1. α-alumina (R-3c, #167), Ge_Al center, charge 0, spin 1/2, about C3 symmetry, nucleus: Al with 6 O at 1.85 to 1.97 Å, 3.59 Å from the atom with the most spin, mean of 3 alike: HSE06 (remark: this charge is never the stable one) ²⁷Al quadrupolar coupling constant 2.28 MHz, η_Q 0.67, site spin magnetisation (Voronoi-cell integration) 0.002 electrons, l = 0 projected spin population in the atom's PAW sphere 0.001 electrons, local p-channel spin population (PAW-sphere projection) 0.001 electrons, d contribution to the site's PAW-sphere spin magnetisation 0.001 electrons
2. wurtzite aluminum nitride, N_i center, charge +2, spin 1/2, about C1 symmetry, nucleus: Al with 4 N at 1.83 to 1.95 Å, 2.75 Å from the atom with the most spin: HSE06 ²⁷Al quadrupolar coupling constant 18.6 MHz, η_Q 0.14, site spin magnetisation (Voronoi-cell integration) 0.032 electrons, l = 0 projected spin population in the atom's PAW sphere 0.006 electrons, local p-channel spin population (PAW-sphere projection) 0.018 electrons, d contribution to the site's PAW-sphere spin magnetisation 0.008 electrons